Computed values

DFT (LDA) gives an atomically thin sheet of Zr2HfSnTe8 (biaxially strained in plane by -1.6%) a calculated E_gap of 0.00 eV. SCAN gives Pd8In3Sn (space group P-6m2, No. 187) (at 4 gigapascals) a density of states within about 0.4 eV of the Fermi energy of 0.353 states/eV per atom.